hexagonal lanthanum(III) oxide, substitutional cobalt impurity at the lanthanum site (Co_{La}), charge +2, spin 3, about Cs symmetry, nucleus: La with 7 O at 2.32 to 2.77 Å, 3.39 Å from the atom with the most spin by HSE (remark: hardly checked against measurements for such a metal; a lower, rearranged state exists; the isotropic part lacks core polarization) → A_iso(¹³⁹La) 6.02 MHz, lanthanum-139 axial hyperfine parameter b (with A∥ = a + 2b) 1.51 MHz